{"formula": "amorphous In-Zn mixed oxide with a molar In-to-Zn ratio of 1:1", "case": "O atom (bonded to 4 In; 3.91 Å from the defect) at an O vacancy with one H 4.6 Å away (charge -1; as H on metal; the missing O was bonded to 3 In and 1 Zn; the metals nearest to the vacant site are In at 1.7 Å, In at 2.3 Å, In at 2.5 Å, In at 2.5 Å and Zn at 3.5 Å)", "xc": "HSE06 on r2SCAN geometries", "remark": "such values missed their lab check; a learned potential made the glass; it may ionize in a larger cell; metals trap two of the electrons, and in HSE06 such forms are almost never as stable as charge +1", "¹⁷O quadrupolar coupling constant C_Q [MHz]": -2.41}
{"formula": "a-InGaZnO (In:Ga:Zn = 1:4:1)", "case": "O atom (bonded to 1 In, 2 Ga and 1 Zn; to 2 Ga and 1 Zn without the defect; 3.16 Å from the defect) at an O vacancy with one H 3.1 Å away (charge -1; as H on metal; the missing O was bonded to 3 Ga; the metals nearest to the vacant site are Ga at 1.6 Å, Ga at 2.3 Å, Ga at 2.6 Å, Ga at 3.0 Å and Zn at 3.2 Å)", "xc": "DFT-r2SCAN", "remark": "such values missed their lab check; a learned potential made the glass; it may ionize in a larger cell; metals trap two of the electrons, and in HSE06 such forms are almost never as stable as charge +1; includes a lasting rearrangement of the glass", "¹⁷O quadrupolar coupling constant C_Q [MHz]": -4.22, "asymmetry parameter η of the electric field gradient tensor": 0.68}
{"formula": "In2O3 in the amorphous state", "case": "O atom (bonded to 3 In; 3.70 Å from the defect) at interstitial H (charge +1; as a hydroxyl; nearest metals In at 2.6 Å, In at 2.6 Å, In at 2.6 Å, In at 2.7 Å and In at 2.8 Å)", "xc": "DFT-r2SCAN", "remark": "such values missed their lab check; a learned potential made the glass", "¹⁷O quadrupolar coupling constant C_Q [MHz]": 4.66, "asymmetry parameter η of the electric field gradient tensor": 0.47}
{"formula": "amorphous Ga-Zn mixed oxide with a molar Ga-to-Zn ratio of 5:1", "case": "O atom (bonded to 3 Ga at 1.84 to 2.01 Å) (the higher in coupling of 2 such), defect-free, melt-quenched sample 8", "xc": "DFT-r2SCAN", "remark": "such values missed their lab check; a learned potential made the glass", "¹⁷O quadrupolar coupling constant C_Q [MHz]": 4.73, "asymmetry parameter η of the electric field gradient tensor": 0.31}
{"formula": "amorphous In-Ga-Zn oxide (In:Ga:Zn = 3:1:2)", "case": "O atom (bonded to 1 In and 2 Ga; 2.75 Å from the defect) at an O vacancy holding two H (charge 0; as two H on metals; the missing O was bonded to 4 In; nearest metals In at 2.1 Å, In at 2.2 Å, In at 2.5 Å, In at 2.5 Å and Ga at 3.6 Å)", "xc": "DFT-r2SCAN", "remark": "such values missed their lab check; a learned potential made the glass", "¹⁷O quadrupolar coupling constant C_Q [MHz]": 5.71, "asymmetry parameter η of the electric field gradient tensor": 0.21}
{"formula": "amorphous Ga-Zn mixed oxide with a molar Ga-to-Zn ratio of 1:2", "case": "O atom (bonded to 4 Zn; 3.16 Å from the defect) at an O vacancy holding two H (charge +2; as one H on metal and a hydroxyl; the missing O was bonded to 4 Zn; nearest metals Zn at 1.8 Å, Zn at 1.9 Å, Zn at 2.1 Å, Zn at 2.4 Å and Zn at 3.4 Å)", "xc": "DFT-r2SCAN", "remark": "such values missed their lab check; a learned potential made the glass; the sign means little, as η is near 1", "¹⁷O quadrupolar coupling constant C_Q [MHz]": 2.21, "asymmetry parameter η of the electric field gradient tensor": 0.94}
{"formula": "Ga2O3 in the amorphous state", "case": "O atom (bonded to 3 Ga; 2.74 Å from the defect) at an O vacancy with one H 2.9 Å away (charge -1; as H on metal; the missing O was bonded to 3 Ga; the metals nearest to the vacant site are Ga at 1.3 Å, Ga at 1.6 Å, Ga at 2.6 Å, Ga at 3.5 Å and Ga at 3.5 Å)", "xc": "DFT-r2SCAN", "remark": "such values missed their lab check; a learned potential made the glass; metals trap two of the electrons", "¹⁷O quadrupolar coupling constant C_Q [MHz]": 6.44, "asymmetry parameter η of the electric field gradient tensor": 0.25}
{"formula": "amorphous Ga-Zn oxide (Ga:Zn = 1:5)", "case": "O atom (bonded to 4 Zn; 3.31 Å from the defect) at an O vacancy (charge +2; the missing O was bonded to 4 Zn; nearest metals Zn at 2.0 Å, Zn at 2.2 Å, Zn at 2.6 Å, Zn at 2.9 Å and Zn at 3.3 Å)", "xc": "LAK on r2SCAN geometries", "remark": "such values missed their lab check; a learned potential made the glass", "¹⁷O quadrupolar coupling constant C_Q [MHz]": 3.64}
{"formula": "amorphous In-Zn mixed oxide with a molar In-to-Zn ratio of 1:2", "case": "O atom (bonded to 2 In and 2 Zn; 3.28 Å from the defect) at an O vacancy holding one H (charge -1; as H on metal; the missing O was bonded to 2 In and 2 Zn; nearest metals In at 1.9 Å, Zn at 2.1 Å, Zn at 2.1 Å, In at 2.2 Å and Zn at 3.5 Å)", "xc": "HSE06 on r2SCAN geometries", "remark": "such values missed their lab check; a learned potential made the glass; it may ionize in a larger cell; metals trap two of the electrons, and in HSE06 such forms are almost never as stable as charge +1; the sign means little, as η is near 1", "¹⁷O quadrupolar coupling constant C_Q [MHz]": 2.42}
{"formula": "a-InGaZnO (In:Ga:Zn = 2:1:2)", "case": "O atom (bonded to 1 In and 2 Zn at 1.93 to 2.10 Å), defect-free, melt-quenched sample 7", "xc": "HSE06 on r2SCAN geometries", "remark": "such values missed their lab check; a learned potential made the glass", "¹⁷O quadrupolar coupling constant C_Q [MHz]": -1.71}
{"formula": "a-InGaZnO (In:Ga:Zn = 1:1:2)", "case": "O atom (bonded to 1 In, 1 Ga and 2 Zn; to 1 In, 1 Ga and 1 Zn without the defect; 2.58 Å from the defect) at an O vacancy holding one H (charge -1; as H on metal; the missing O was bonded to 1 Ga and 2 Zn; nearest metals Zn at 1.6 Å, Ga at 1.7 Å, Zn at 2.1 Å, Zn at 3.2 Å and Ga at 3.3 Å)", "xc": "HSE06 on r2SCAN geometries", "remark": "such values missed their lab check; a learned potential made the glass; it may ionize in a larger cell; metals trap two of the electrons, and in HSE06 such forms are almost never as stable as charge +1; the sign means little, as η is near 1", "¹⁷O quadrupolar coupling constant C_Q [MHz]": -3.28}
{"formula": "a-InGaZnO (In:Ga:Zn = 2:1:3)", "case": "O atom (bonded to 1 In and 3 Zn; 3.36 Å from the defect) at an O vacancy (charge +2; the missing O was bonded to 3 In and 1 Zn; nearest metals In at 2.3 Å, In at 2.3 Å, In at 2.4 Å, Zn at 2.8 Å and Zn at 3.3 Å)", "xc": "DFT-r2SCAN", "remark": "such values missed their lab check; a learned potential made the glass", "¹⁷O quadrupolar coupling constant C_Q [MHz]": -1.71, "asymmetry parameter η of the electric field gradient tensor": 0.33}